According to HSE06-D3(BJ)//r2SCAN+rVV10, the etch step (*N)2(*NH)SiF + HF(g) + NH3(g) → (*N)(*NH)SiF2 + *NH + NH3(g) (HF breaking the Si-N back bond (to *N), with NH3 as the proton's relay) on β-Si3N4(0001) with 6.0 F and 6.0 NH per nm² (1.50 nm² cell) (remark: one edge is a state of the slab's back) has a calculated energy gap E_g of the thin slab with its surface states prior to the reaction of 4.98 eV, an E_HOMO − E_vac of the slab before reaction of -6.93 eV and a lowest unoccupied level of the slab relative to the vacuum level before reaction of -1.95 eV. According to RPBE//r2SCAN+rVV10, the reaction 1/2 O2(g) → O(surface) on Ge(111) with 1 ML on-top Cl (one per top Ge) and 14.4 O/nm² adsorbed (1.25 nm² cell) (remark: r2SCAN+rVV10 missed its lab check on metals; a rebuilt layer, which a real surface needn't reach) has an average ΔE of reaction over the coverage range from zero to the present coverage of -1.93 eV and a mean reaction energy between 7.2 nm⁻² and this coverage of -2.18 eV. According to r2SCAN+rVV10, NO on chlorinated r-TiO2(110) with terminal and bridging Cl densities of 2.6 and 2.6 nm⁻² (coverage 0.87 per nm², intact) has a net atoms-in-molecules (Bader) charge on the adsorbate of 0.01 e, a vacuum energy level shift on adsorption of -0.17 eV and an absolute net spin population of the adsorbate from Hirshfeld analysis of 0.87 μB. According to DFT-PBEsol, silver substituted on the Al sublattice at the symmetric (112)[1-10] tilt grain boundary in θ-CuAl2 (1.21 solute atoms per nm²) (remark: not checked against measurements; may include another fault beside the boundary; a lower structure may exist) has a most-stable-site segregation energy, bulk CuAl2 same-site reference, negative when bound of -0.56 eV. At the BEEF-vdW on rescaled rev-vdW-DF2 geometries level, fluorine interstitial in the subsurface region of W(110) (the most weakly bound atom of an adsorbed layer of 10.5 F atoms/nm² (6 per cell), with the others left on the surface, most stable site 2.15 to 4.3 Å deep) (remark: the same calculation in rev-vdW-DF2 missed its lab check on pure metals) shows an energy difference ΔE with respect to F at the surface adsorption site of 6.31 eV. At the PBEsol on r2SCAN+rVV10 geometries level, a rutile TiO2 supercell (16 formula units) with 1 Y and 1 V substituting for Ti atoms (lowest arrangement found, stress-free, space group P1, the ideal rutile cell's axes a ≤ b) (remark: not checked against measurements; the rutile cell can't hold a distortion that may lower it) shows a site-averaged aa component of the Ti Born effective charge tensor of 5.99 e, an average Z*_bb(Ti) of 5.99 e, an avg. Ti Born effective charge (BEC, cc component) of 7.38 e, a site-averaged aa component of the V Born effective charge tensor of 6.28 e, an average Z*_bb(V) of 6.19 e and an avg. V Born effective charge (BEC, cc component) of 6.16 e. At the HISS level, Ga_Ge in rutile GeO2 [P4_2/mnm] (net spin 1 μB at charge 0 and 0 μB at charge -1) shows a ΔQ (0/-1) of 2.48 amu^½ Å and a maximum ionic displacement between the 0 and -1 charge states of 0.19 Å. At the PBEsol on r2SCAN geometries level, diffusion of interstitial beryllium in NbB2 [P6/mmm] (remark: not checked against measurements) shows an E_m in the (001) plane of 1.39 eV, a 3D migration barrier of 1.58 eV, a formation energy of the highest transition state for Be migration, referenced to bulk Be of 6.57 eV, an E_int − E_min, with E_int for the true interstitial and E_min for the lowest-energy form, on a host site of 0.74 eV and an interstitial migration energy E_m along a path that never takes a substitutional site of 0.65 eV. According to DFT-r2SCAN, an O atom (bonded to 2 In, 1 Ga and 1 Zn; 2.95 Å from the defect) at an O vacancy holding one H (charge +1; as H on metal; the missing O was bonded to 1 In, 1 Ga and 1 Zn; nearest metals Zn at 2.0 Å, Ga at 2.0 Å, In at 2.9 Å, Ga at 3.1 Å and Ga at 3.2 Å) in amorphous In-Ga-Zn-O (In:Ga:Zn = 1:2:1) (remark: such values missed their lab check; a learned potential made the glass) has a ¹⁷O quadrupolar coupling constant C_Q of 4.69 MHz and a quadrupole asymmetry parameter η of 0.12. According to B2GP-PLYP-D3(BJ)//ωB97X-D3(BJ), the gas-phase dissociative ionization e⁻ + Co(vtms)(CO)2(NO) → Co(vtms)(CO)2 + NO⁺ + 2 e⁻ (vtms: vinyltrimethylsilane) (remark: not checked against measurements; spin-contaminated) has a minimum energy thermochemically required for the reaction at 0 K of 10.48 eV. At the PBE0-D3(BJ)//ωB97X-D3(BJ) level, the gas-phase protolysis Sc(N(CH3)2)3 + HI → Sc(N(CH3)2)2I + HN(CH3)2 (remark: the same calculation in ωB97M-V missed its lab check on transition metals' reaction enthalpies) shows an enthalpy change from reactants to products at 298 K of -126.6 kJ/mol. At the r2SCAN ΔSCF on r2SCAN+rVV10 geometries level, a B atom (in BClHO; bonded to O and Cl, and to O of the surface) of the adsorbed product of the step O-BCl2* + H2O → O-BCl(OH)* + HCl (earlier: BCl3 binds at O-H and loses Cl as HCl) on amorphous InGaZnO4 with 6.9 OH groups/nm² (coverage 0.86 per nm²) (remark: not checked against measurements; one small patch, and a learned potential made the glass; the surface is metastable, as it has a lower form; the product may have lower forms) shows a B 1s BE shift from B with 3 bonded Cl neighbors in BCl3 vapor of -3.17 eV, an initial-state B 1s chemical shift referenced to B bonded to 3 Cl atoms in the free BCl3 molecule of -2.67 eV and a B 1s final-state shift (screening part only) vs. B bonded to 3 Cl in BCl3(g) of -0.50 eV. At the RPBE//rev-vdW-DF2 level, the reaction NH3* → NH2* + H* on Ru(0001) precovered with 2.9 CH2CHCH2 per nm² (1.02 nm² cell) shows an E_TS − E_IS, with the adsorbed reactant as initial state of 1.16 eV, a reverse barrier height, E_b,rev, from products at infinite separation on the surface of 1.31 eV and a ΔΔE_TS (covered − clean, each vs. gas phase) of 0.40 eV. According to r2SCAN+rVV10, the reaction O-VCl3* + H2O → O-VCl2(OH)* + HCl (co-reactant's ligand exchange; following O-H* + VCl4 → O-VCl3* + HCl; the grafted V is bonded to one O and one OH of the surface) on OH-terminated α-cristobalite SiO2(101), 4.9 single SiOH/nm² (1.63 nm² cell) has a lower bound on the imaginary frequency of the transition state of 49 1/cm. At the DD-r2SCAN level, N_O–Mg_Al in rhombohedral perovskite LaAlO3 (in its lowest form at each charge) (remark: rough, as the host's stress is far from linear; not checked against measurements) shows a ∂(ε(+4/+3) − E_VBM)/∂P of -21 meV/GPa and a ∂(E_CBM − ε(+4/+3))/∂P of 13 meV/GPa. According to HSE06 (partly with r2SCAN force constants) + T-matrix and Boltzmann transport, Ta_i in 4H-SiC (4H polytype, charge +3, no free-carrier scattering, 1e20 defects/cm³, 300 K, relaxation-time approximation) (remark: the same calculation in r2SCAN missed its lab check on dopants that give free carriers; the defect's scattering is probably a little low; from a small supercell, whose images affect the defect strongly) has a frequency below which phonons carry 50% of the heat of 2.1 THz and a MFP below which phonons contribute 50% of the lattice thermal conductivity of 910 nm. According to r2SCAN+rVV10, Fe_1 on clean GaN(10-10) (unreacted with the surface) (remark: this method missed its lab check; the intact adatom is only metastable) has an adsorption energy relative to the isolated gas-phase atom (positive = exothermic) of 2.87 eV. According to DFT-HSE06, an N vacancy near the interface of Si3N4 deposited on the polar faces of GaN (1.4 Å into the GaN from interface 1, the Ga face, (0001), of GaN against Si3N4) (remark: one site in one model; a metastable level; the defect moves or rebonds away from this site; this method missed its lab check) has an ε(0/-1) − E_VBM, GaN of 2.17 eV. At the DFT-r2SCAN level, C on N's site next to Y on Al's site in wurtzite AlN [P63mc] (in its lowest form at each charge) (remark: the pair may not be bound; not checked against measurements) shows an E(0/-1) - E_VBM of 1.99 eV, a ∂(ε(0/-1) − E_VBM)/∂P of 4 meV/GPa and a ∂(E_CBM − ε(0/-1))/∂P of 38 meV/GPa. According to DFT-r2SCAN, an O vacancy with added S near the interface of nitrided SiO2 on the polar faces of 4H-SiC (0.9 Å into the amorphous SiO2 from interface 1, the Si face, (0001), of 4H-SiC against nitrided SiO2) (remark: one site in one model; not checked against measurements) has a passivation reaction energy (negative if exothermic) exchanging atoms with orthorhombic S8 (Fermi level at mid-gap of 4H-SiC) of -2.00 eV and a passivation reaction energy (negative if exothermic) from H2S, releasing H2 (Fermi level at mid-gap of 4H-SiC) of -1.72 eV. At the DFT-r2SCAN level, a freestanding 0.65-nm-thick (11-20)-oriented thin film of MoP [P-6m2] (4 atomic layers, with 5.6 H atoms/nm² adsorbed in an ordered layer on the top face) (remark: not checked against measurements; magnetic here, unlike the bulk, perhaps spuriously) shows an energy of adsorption per hydrogen atom from 1/2 H2, negative when bound, neglecting zero-point vibrations of -0.58 eV. According to r2SCAN+rVV10, trisilylamine adsorbed on hydroxylated monoclinic HfO2(001), with 7.6 bridging OH per nm² (coverage 0.95 per nm², intact) has a length of the shortest adsorbate-to-surface H-Hf bond of 1.97 Å, a length of the shortest adsorbate-to-surface Si-O bond of 1.70 Å, a largest Si-H bond length change upon adsorption of 0.258 Å and a largest Si-N bond length change upon adsorption of 0.104 Å. According to r2SCAN+rVV10, one Ar atom in amorphous phase of MgSiO3 (at one cell's lowest site, centred 2.47 Å from the nearest atom of the undisturbed glass, closest contact Ar to O 2.74 Å, at rest) (remark: a learned potential made the glass; bonds of the glass change) has a Bader atomic charge Q(Ar) of -0.02 e, a largest single-atom displacement of the glass network of 1.39 Å, a host strain energy of 0.21 eV and a residual network strain energy once the penetrant is removed of 0.10 eV. At the r2SCAN+rVV10 level, a (100) slab of the tetragonal P42/nmc polymorph of Hf0.5Zr0.5O2 between short-circuited Ni(001) capacitor plates (8 cation planes thick, ordered alloy, clamped to the polar phase's lattice, pseudocubic indices, fourfold axis in the plane along the polar phase's long axis, fcc Ni strained to fit the film, abrupt single-domain model, at the narrower of its two interfaces) (remark: not checked against measurements) shows an interfacial O–Ni contact density (O in the film, Ni in the electrode) of 15.1 per nm², a closest O(film)···Ni(electrode) contact of 1.94 Å, an average O–Ni contact length (O in the film, Ni in the electrode) of 1.99 Å, an interfacial Zr–Ni contact density (Zr in the film, Ni in the electrode) of 15.1 per nm², a closest Zr(film)···Ni(electrode) contact of 2.71 Å and an average Zr–Ni contact length (Zr in the film, Ni in the electrode) of 3.17 Å.